## Pb2GeTe2Se (space group C2/c)
r2SCAN meta-GGA results
remark: doubtful: the cell and its end members may not have kept one structure
mixing energy relative to Pb2GeTe3 and Pb2GeSe3 in the Immm structure: 9.514 meV/atom

## Pb2GeTeSe2 (space group C2/m)
OFR2 results
mixing energy relative to Pb2GeTe3 and Pb2GeSe3 in the Immm structure: 4.139 meV/atom